Calculated properties

## hexagonal NbReSi (No. 189)
r²SCAN results
Nb 4d contribution to N(EF) in states per eV per Nb atom: 1.13
Re 5d contribution to N(EF) in states per eV per Re atom: 0.79
Si 3p contribution to N(EF) in states per eV per Si atom: 0.072

## Y3PO3 (C2/m)
r²SCAN results
distance between the nearest yttrium and oxygen atoms: 2.16 Å
distance between the nearest yttrium and phosphorus atoms: 2.98 Å

## KCu2TcBr8 (P-1)
r2SCAN+rVV10 shifted to the HSE06 gap results
calculated onset energy in excess of the band gap Eg: 0.03 eV
absorption threshold for vertical transitions at α = 10 μm⁻¹: 0.98 eV
direct optical absorption coefficient α at λ = 589 nm: 12 per μm
η_max of an ideal 0.5 μm thick solar cell (direct transitions only): 28.2 %

## HgH2S (C2/m)
r2SCAN+rVV10 results
avg. Bader charge (Hg): 0.01 e
avg. Bader charge (H): 0.01 e
avg. Bader charge (S): -0.03 e

## tetragonal Mg4MnRh5 (No. 123)
r²SCAN results
formation energy per atom: -0.5 eV atom⁻¹

## monoclinic HfTi2NiPd3As4 (No. 6)
r²SCAN results
resistivity–mean free path product along the worst axis: 141 ×10⁻¹⁶ Ω m²

## monoclinic Zn2MnS3 (No. 9)
r2SCAN shifted to the HSE06 gap results
long-wavelength refractive index: 2.30
optical permittivity ε_opt: 5.27
n(589 nm): 2.40
long-wavelength refractive-index anisotropy: 0.019
birefringence value (Δn) at λ = 589 nm: 0.027
νd: 17

## Ti5RhSb2 (I4/mcm)
r²SCAN results
electronic density of states at the Fermi level N(EF): 1.03 per eV per atom